DFT results

r2SCAN+rVV10 predicts that the band of the O-H stretch of OH bonded to Si (2 modes per cell) at the reacting site after the step O-H* + O-MoOCl3* → (O)2MoOCl2* + HCl (earlier: MoOCl4 binds at O-H and loses Cl as HCl) on a-SiO$_2$ with 4.1 surface OH sites per nm² (1.5 nm² cell) (remark: not checked against measurements; one small patch, and a learned potential made the glass; the product may have lower forms) has an infrared intensity I$_⊥$ (per cell, field perpendicular to the surface plane) of 44 km/mol.